Calculated properties

trigonal K$_2$TiF$_6$ (potassium hexafluorotitanate(IV)) in P-3m1, no. 164 by r2SCAN+rVV10 -> asymmetry parameter of the electric field gradient at the potassium site 0.00, ³⁹K quadrupolar coupling constant 0.37 MHz